Calculated properties

Within r2SCAN+rVV10 with HSE06 band edges, GaAsO₄(011̄2) with a Ta₅Ge₃(110) overlayer (remark: this method failed a lab check: a barrier's change between two metals on one substrate) is found to have a φBn of 1.19 eV and a φBp of 4.12 eV.
Within r2SCAN+rVV10 with HSE06 band edges, Fm-3m Al(110) on I41/a SrMoO4(112), fit 4 (remark: this method failed a lab check: a barrier's change between two metals on one substrate) is found to have a φBn of 0.377 eV and a φBp of 4.80 eV.